DFT results

compound & symmetry & system & theory & remark & E$_f$ [eV/atom] \\
\hline
Al$_3$Ir & P6$_3$/mmc & - & rMS-RPBEl & - & -0.67 \\
ordered Hf$_{0.5}$Zr$_{0.5}$STe & Cm & - & PET-OMat-S (machine-learned potential) & doubtful: it includes the strain energy of another functional's geometry & -1.21 \\
NiTa$_8$ & I4/mmm & - & SevenNet-l3i5 (machine-learned potential) & - & -0.01 \\
Hf$_2$Te$_3$ & R-3 & - & DFT-r2SCAN & - & -0.90 \\
SnZrBr6 & C2/m & sheet, 1 layer & r²SCAN+D3(BJ) & - & -1.42 \\
Al$_2$B$_5$N$_5$As$_2$ & R3m & - & DFT (LDA) & doubtful: it includes the strain energy of another functional's geometry & -0.65 \\
TiRh5 & Cmmm & - & vdW-DF3-opt1 & doubtful: it includes the strain energy of another functional's geometry & -0.42 \\
Ba3Lu4O9 & R32 & - & SevenNet-l3i5 (machine-learned potential) & - & -3.27 \\
MgCa$_5$Te$_4$S$_2$ & C2/m & - & SevenNet-l3i5 (machine-learned potential) & - & -1.63 \\
Ru$_3$NbTi$_2$ & P4/mmm & - & r²SCAN+rVV10 & - & -0.64 \\
In$_3$PtPd$_2$Ti$_3$ & P-62m & - & DFT-r2SCAN & - & -0.54 \\
VMgO$_3$ & Cmcm & - & SCAN+rVV10 & doubtful: it includes the strain energy of another functional's geometry & -2.90 \\
SnPdSe$_2$ & R-3m & - & DFT-r2SCAN & - & -0.32 \\
Au$_3$CuBa$_2$P$_8$ & C2 & - & DFT-PBEsol & - & -0.43 \\
wolframite-type TaScO$_4$ & P2/c & - & DFT (LDA) & doubtful: it includes the strain energy of another functional's geometry & -3.56 \\
MoVC & P3m1 & - & SevenNet-l3i5 (machine-learned potential) & - & -0.30 \\
Y$_3$La$_3$P$_2$S$_4$ & Cm & - & PET-MAD-S 1.6 (machine-learned potential) & - & -2.22 \\
AgSc$_3$Mg$_2$ & P4/mmm & - & DFT-HSE06 & - & -0.13 \\
Al$_6$PAs$_3$Sb$_2$ & Pm & - & DFT-HSE06 & doubtful: it includes the strain energy of another functional's geometry & -0.49 \\
Al$_3$In$_4$P$_5$Sb$_2$ & Cm & - & DFT-r2SCAN & - & -0.40 \\
InAsP$_2$Se$_6$ & P2$_1$ & - & DFT-r2SCAN & - & -0.17 \\
Ta$_2$LuYO$_8$ & I-4 & - & MACE-MPA-0 (machine-learned potential) & - & -3.43 \\
Sc6PtSe2 & P-62m & - & DFT-PBEsol & - & -1.03 \\
Mo$_4$Nb$_3$Ti & Pmmm & - & PET-OMat-S (machine-learned potential) & - & -0.08 \\
Na3Sr3AsSb2 & P-62m & - & WC & doubtful: it includes the strain energy of another functional's geometry & -0.93 \\
CuYSi & P-6m2 & - & DFT-HSE06 & doubtful: it includes the strain energy of another functional's geometry & -0.69 \\
majindeite (Mo$_3$Mg$_2$O$_8$) & - & - & SOGGA11 & doubtful: it includes the strain energy of another functional's geometry & -1.91 \\
Co$_2$RuTa & I4/mmm & - & MACE-MPA-0 (machine-learned potential) & - & -0.15 \\
La3Mn4Sn4 & Immm & - & DFT-r2SCAN & not the ground state & -0.53 \\
Zr$_4$NS & I4$_1$md & - & r²SCAN-L & doubtful: it includes the strain energy of another functional's geometry & -1.16 \\
SnPdLa & P-62m & - & r²SCAN+SOC & - & -0.99 \\
Ir$_{2}$BiO$_{6}$ & P$\bar{3}$1m & - & SevenNet-0 (machine-learned potential) & not the ground state & -0.93 \\